First-principles data

Compound	Theory	Remark	Result
Ti69Ta17Mo8W6 metallic glass (at.%)	DFT-r2SCAN	a learned potential made the glass	gravimetric density 7.936 g cm⁻³; average number of nearest neighbors per atom 12.4; mean bond length ⟨d⟩ 2.913 Å; formation energy relative to the pure elements 0.137 eV per atom
a-SiO2–B2O3–P2O5 (68.4 mol% SiO2, 21.7 mol% B2O3, 9.9 mol% P2O5)	r2SCAN+rVV10	a learned potential made the glass	gravimetric density 2.184 g cm⁻³; Young's modulus 50.3 GPa; mean coordination of the cations 3.72; mean bond length ⟨d⟩ 1.539 Å; formation energy relative to the pure elements -2.71 eV per atom
a-Ge25Te20Se55 (at.%)	r2SCAN+rVV10	a learned potential made the glass	gravimetric density 4.431 g cm⁻³; Young's modulus 15.2 GPa; average number of nearest neighbors per atom 2.52; mean bond length ⟨d⟩ 2.447 Å; formation energy relative to the pure elements -0.122 eV per atom
a-TiO2–La2O3–HfO2 (58.5 mol% TiO2, 17 mol% La2O3, 24.6 mol% HfO2)	r2SCAN+rVV10	a learned potential made the glass	gravimetric density 5.963 g cm⁻³; Young's modulus 111 GPa; mean coordination of the cations 6.39; mean bond length ⟨d⟩ 2.179 Å; formation energy relative to the pure elements -3.58 eV per atom
a-La2O3–Nb2O5 (60 mol% La2O3, 40 mol% Nb2O5)	r2SCAN+rVV10	a learned potential made the glass	gravimetric density 5.620 g cm⁻³; Young's modulus 72.5 GPa; mean coordination of the cations 6.49; mean bond length ⟨d⟩ 2.309 Å; formation energy relative to the pure elements -3.44 eV per atom
a-Ge7Si13S80 (at.%)	a learned potential	-	specific mass 1.919 g cm⁻³; number density n 33.60 atoms/nm³; average number of nearest neighbors per atom 2.411
amorphous Zn58Ga42 oxide	r2SCAN+rVV10	a learned potential made the glass	gravimetric density 5.330 g cm⁻³; Young's modulus 91.9 GPa; mean coordination of the cations 4.32; mean bond length ⟨d⟩ 1.943 Å; formation energy relative to the pure elements -1.76 eV per atom
a-Ge20Sb5Te25S50 (at.%)	r2SCAN+rVV10	a learned potential made the glass	gravimetric density 3.762 g cm⁻³; Young's modulus 16.1 GPa; average number of nearest neighbors per atom 2.48; mean bond length ⟨d⟩ 2.380 Å; formation energy relative to the pure elements -0.162 eV per atom
a-Si0.68Ca0.2B0.12O1.54N0.13	r2SCAN+rVV10	a learned potential made the glass	gravimetric density 2.476 g cm⁻³; Young's modulus 68.0 GPa; mean coordination of the cations 4.24; mean bond length ⟨d⟩ 1.822 Å; formation energy relative to the pure elements -2.83 eV per atom
a-SiO2–Al2O3–Y2O3 (70.6 mol% SiO2, 26.2 mol% Al2O3, 3.2 mol% Y2O3)	a learned potential	-	specific mass 2.571 g cm⁻³; number density n 72.72 atoms/nm³; average cation CN 4.21
amorphous Ti76Bi24 oxide	r2SCAN+rVV10	a learned potential made the glass	gravimetric density 5.331 g cm⁻³; Young's modulus 100 GPa; mean coordination of the cations 5.72; mean bond length ⟨d⟩ 2.044 Å; formation energy relative to the pure elements -2.91 eV per atom
a-HfO2–Nb2O5–Ta2O5 (74.2 mol% HfO2, 14.5 mol% Nb2O5, 11.3 mol% Ta2O5)	r2SCAN+rVV10	a learned potential made the glass	gravimetric density 7.906 g cm⁻³; Young's modulus 123 GPa; mean coordination of the cations 6.23; mean bond length ⟨d⟩ 2.064 Å; formation energy relative to the pure elements -3.38 eV per atom